Computed values

[TASK] Ga_Hf point defect close to the interface of amorphous HfO2 on amorphous In3GaZn2O8, 7-coordinated site (all O) in amorphous HfO2, 2.0 Å away from interface 2 (remark: one site in one model; involves a charge at which the stack's own anions bond to each other; the same calculation in HSE06 missed its lab check): defect level (+1/-1) above EV of a-In3GaZn2O8 = 0.25 eV